First-principles data

Task: estimate the r²SCAN+rVV10//rev-vdW-DF2 result for the reaction Ru(PF3)5* → Ru(PF3)4* + PF3* on Ru(0001) precovered with 7.5 O per nm² (1.59 nm² cell) (remark: the same calculation in rev-vdW-DF2 missed its lab check on clean surfaces' barriers; the clean surface's cell may differ in width; the clean surface's value is doubtful).
Answer: energy of the transition state less that on the clean surface, both relative to the gas 0.57 eV

Task: estimate the r²SCAN+rVV10//rev-vdW-DF2 result for the reaction Mo((CH3)3CN)2(N(CH3)2)2* → Mo(CH3C(CH2)(CH3)N)((CH3)3CN)(N(CH3)2)2* + H* on Mo(110) precovered with 3.4 N(CH3)2 per nm² (1.75 nm² cell) (remark: the same calculation in rev-vdW-DF2 missed its lab check on clean surfaces' barriers; the layer rearranges into a higher form than its reference, and a lower one may exist; it binds differently on the clean surface).
Answer: energy of the transition state less that on the clean surface, both relative to the gas 4.07 eV